{"formula": "gas-phase ion-pair formation e⁻ + TiCl3(NEtMe) → TiCl3⁻ + NEtMe⁺ (rearranged) + e⁻", "xc": "ωB97M-V//ωB97X-D3(BJ)", "remark": "not checked against measurements; far from the other functionals", "thermochemical threshold energy at 0 K [eV]": 5.91}
{"formula": "dissociative electron capture by gaseous CoFCl₂ to give CoCl₂ + F⁻", "xc": "CCSD(T)//ωB97X-D3(BJ)", "remark": "not checked against measurements", "thermochemical threshold energy at 0 K [eV]": -0.45}
{"formula": "the gas-phase ion-pair formation e⁻ + BMe2Br → BMeBr⁺ + CH3⁻ + e⁻", "xc": "ωB97M-V//ωB97X-D3(BJ)", "remark": "not checked against measurements", "thermochemical threshold energy at 0 K [eV]": 10.99}
{"formula": "the gas-phase dissociative ionization e⁻ + CHFClI → CHFI⁺ + Cl + 2 e⁻", "xc": "PBE0-D3(BJ)//ωB97X-D3(BJ)", "thermochemical threshold energy at 0 K [eV]": 11.53}
{"formula": "the gas-phase dissociative ionization e⁻ + Ru(PF3)4 → Ru(PF3)3⁺ + PF3 + 2 e⁻", "xc": "ωB97M-V//ωB97X-D3(BJ)", "remark": "not checked against measurements", "thermochemical threshold energy at 0 K [eV]": 9.04}
{"formula": "ion-pair production in the gas phase (e + CrO₂Br → CrO₂⁺ + Br⁻ + e)", "xc": "CCSD(T)//ωB97X-D3(BJ)", "remark": "not checked against measurements; some of this molecule's thresholds have a large triples correction; spin-contaminated", "thermochemical threshold energy at 0 K [eV]": 9.19}
{"formula": "the gas-phase dissociative electron attachment e⁻ + WClBr2 → WClBr + Br⁻", "xc": "ωB97M-V//ωB97X-D3(BJ)", "remark": "not checked against measurements; a ground state's spin is unsure", "thermochemical threshold energy at 0 K [eV]": 0.50}
{"formula": "gas-phase dissociative ionization e⁻ + SnEt3Cl → SnEt2Cl + C2H5⁺ + 2 e⁻", "xc": "PBE0-D3(BJ)//ωB97X-D3(BJ)", "remark": "not checked against measurements", "thermochemical threshold energy at 0 K [eV]": 10.78}
{"formula": "the gas-phase dissociative ionization e⁻ + SnMe2(OMe) → SnMe(OMe)⁺ + CH3 + 2 e⁻", "xc": "PBE0-D3(BJ)//ωB97X-D3(BJ)", "remark": "not checked against measurements", "thermochemical threshold energy at 0 K [eV]": 9.23}
{"formula": "gas-phase dissociative electron attachment e⁻ + AlMe(OH)2 → AlMe(OH)⁻ + OH", "xc": "B2GP-PLYP-D3(BJ)//ωB97X-D3(BJ)", "remark": "not checked against measurements", "thermochemical threshold energy at 0 K [eV]": 4.55}
{"formula": "O⁺ fragment ion production via e⁻ + OsO₂Cl₂ → OsOCl₂ + O⁺ + 2e⁻ in the gas phase", "xc": "ωB97M-V//ωB97X-D3(BJ)", "remark": "not checked against measurements", "thermochemical threshold energy at 0 K [eV]": 18.26}
{"formula": "the gas-phase dissociative ionization e⁻ + Ge2 → Ge⁺ + Ge + 2 e⁻", "case": "parent molecule: digermanium", "xc": "r²SCAN-D4//ωB97X-D3(BJ)", "remark": "not checked against measurements; an atom's spin-orbit lowering may be too small", "thermochemical threshold energy at 0 K [eV]": 10.91}